Computed values

We ran MACE-MPA-0 (machine-learned potential) on a neutral Ru-on-Ir antisite in Hf3Ru2Ir (space group P4/mmm) (24-atom cell, from the pure elements) and found that its formation energy E<sub>f</sub> is 0.16 eV.
We ran BLYP on a neutral In-on-Pt antisite (In<sub>Pt</sub>) (site 2 of 3) in Y<sub>2</sub>Pt<sub>4</sub>InGa<sub>3</sub> (space group P-4m2) (30-atom supercell, referenced to the pure elements) (remark: doubtful: it includes the strain energy of another functional's geometry) and found that its formation energy E<sub>f</sub> is 2.40 eV.
When a neutral Nb vacancy (V<sub>Nb</sub>) in Nb<sub>3</sub>W (space group R-3m) (supercell of 32 atoms, under niobium-rich conditions) is calculated with PBEsol, the formation energy E<sub>f</sub> is 3.14 eV.
When a neutral Y vacancy (V<sub>Y</sub>) in Y<sub>2</sub>ScGa<sub>9</sub> (space group P4/mmm) (48-atom supercell, referenced to the pure elements) is calculated with r2SCAN+SOC (remark: doubtful: it includes the strain energy of another functional's geometry), the formation energy E<sub>f</sub> is 2.96 eV.